When a Ga atom (bonded to 3 O at 1.85 to 1.92 Å and 1 In at 2.77 Å; 1.5 Å from the defect's centre; 6.8 Å into the amorphous InGaZnO4 from the interface) at an O vacancy (charge 0; 6.3 Å into the amorphous InGaZnO4 from the interface) in a stack of bilayer of a-HfO2 on top of a-InGaZnO4 is calculated with DFT-HSE06 (remark: one small model of the interface; includes a wider rearrangement of the stack), the ground-state Ga partial charge from intrinsic atomic orbitals is 0.69 e.

We ran DFT-HSE06 on a Ga atom (bonded to 4 N at 1.84 to 1.98 Å; 3.1 Å from the defect's centre; 4.2 Å into the GaN from the interface at the N face (000-1) of GaN) at a Ga vacancy (charge -3; 4.2 Å into the GaN from the interface at the N face (000-1) of GaN) in a stack of Al2O3 on GaN(0001) (remark: one small model of the interface; the glass has partly ordered) and found that its ground-state Ga partial charge from intrinsic atomic orbitals is 0.86 e.

We ran DFT-HSE06 on a Ga atom (bonded to 4 O at 1.75 to 1.94 Å; 3.3 Å from the defect's centre; 4.8 Å into the amorphous InGaZnO4 from the interface) at an O vacancy with added H (charge +3; 2.4 Å into the amorphous InGaZnO4 from the interface) in a stack of simulation model 2 of a non-crystalline SiO2 layer over non-crystalline InGaZnO4 (remark: one small model of the interface; includes a wider rearrangement of the stack; an unsure alignment; atoms move off their sites; the passivant doesn't stay bonded at the defect) and found that its ground-state Ga partial charge from intrinsic atomic orbitals is 1.07 e.